Calculated properties

compound	case	theory	remark	E_a of defect diffusion in charge state +1, 100–400 °C [eV]	log10 of the diffusion pre-exponential factor D_0 in cm²/s, charge state +1, 100 to 400 °C
hydrogen interstitial in a-InGaZnO4	sample #6, 168 atoms	HSE06 (relaxed in HSE06) + transition-state theory with r2SCAN prefactors	a learned potential made the glass; the activation energy is too high, to judge by measurements	1.35	-1.6